| crystal | symmetry | case | theory | remark | result |
|---|---|---|---|---|---|
| VNbO4 | Imm2 | (100) surface, 6.0 Å film | DFT-PBE | - | surface energy per unit area 0.41 J/m2 |
| monoclinic sodium hydroxide | - | (010) surface, 10.1 Å film | DFT (LDA) | - | conduction band minimum below the vacuum level 1.75 eV |
| MgO (magnesia) | - | thin (110)-oriented layer, about 7 Å thick, with Ni for the outermost Mg | DFT (LDA) | - | work function 5.77 eV |
| Bi2V2O7Cl | P1 | far pair | r²SCAN+rVV10 | doubtful: it includes the strain energy of another functional's geometry | pair interaction energy E_int (negative values indicate attraction) -0.464 eV |
| Mg2TiGeO6 | R3 | neutral Mg vacancy (site 2 of 2), 40-atom cell, from the pure elements | DFT-PBE | - | E_f 8.52 eV |
| ordered In0.5Ga0.5S | P-6m2 | neutral Ga vacancy, 32-atom cell, from the pure elements | PET-OMat-S+D3(BJ) (machine-learned potential) | - | E_f 2.91 eV |
| V3Al3Bi2Sb | C2 | - | AM05 | - | net spin moment 0.14 μ_B/atom |
| ordered Mg0.5Zn0.5Ga2O4 | F-43m | - | GFN1-xTB (tight binding) | - | shear modulus (VRH average) 37.75 GPa; modulus of elasticity (Hill average) 100.2 GPa; maximum zone-centre phonon frequency ω_max of the modelled cell 522.5 cm-1; excess enthalpy over a mechanical mixture of Fd-3m ZnGa2O4 and Fd-3m MgGa2O4 -6.128 meV atom⁻¹; Poisson's ratio (Voigt–Reuss–Hill average) 0.327; aggregate compressional wave velocity VP 5.312 km s⁻¹ |
| rutile germanium oxide | - | (100) surface, 13.3 Å film | PBE+D3(BJ) | - | conduction band minimum below the vacuum level 6.24 eV |
| Pd5Al3 | Pbam | - | LAK | - | D(E) averaged from about 0.4 eV below to about 0.4 eV above EF 0.310 states/eV per atom |
| ordered MgSn0.25Si0.75N2 | R3m | - | DFT-PBE | - | shear modulus (VRH average) 69.02 GPa; modulus of elasticity (Hill average) 177.0 GPa; elastic tensor component C11 253.3 GPa; elastic tensor component C12 87.39 GPa; elastic tensor component C13 60.85 GPa; elastic tensor component C33 292.6 GPa |
| Si4Ge3C | P-43m | Ge-site As, 1 in 12 | DFT-PBE | - | substitution energy 0.02 eV |
| CrFe2 | P-3m1 | (10-10) surface, 3.4 Å film | DFT-PBEsol | doubtful | work function 4.66 eV |
| In5GaPSb5 | Cm | - | SevenNet-l3i5 (machine-learned potential) | - | shear modulus (VRH average) 15.32 GPa; modulus of elasticity (Hill average) 40.75 GPa |
| BPS4 | I-4 | (100) surface, 7.9 Å film | DFT-PBEsol | - | surface energy per unit area 0.59 J/m2 |
| ordered Mg0.25Cd0.5Zn0.25Se | R3m | Se-site As (next to 3 Cd and 1 Mg), 25% As | LDA+U | doubtful | total spin moment per cell 0.184 Bohr magnetons; maximum site-projected spin moment 0.080 Bohr magnetons |